Simulation summary

Task: estimate the r2SCAN+rVV10 result for Hg₂SnSiAs₄ (space group I-4) (-1% isotropic strain within the (001) plane).
Answer: calculated bandgap energy 0.00 eV

Q: What does DSH give for Rb₃RhH₆ (space group Fm-3m)?
A: The calculated bandgap energy is 6.33 eV.

Task: estimate the EV93 result for ZnIn₂O₄ (space group Imma) (at the lattice parameters of ZnGa₂O₄).
Answer: calculated bandgap energy 1.34 eV

Task: estimate the HISS+SOC result for TiS (space group P-6m2).
Answer: calculated bandgap energy 0.00 eV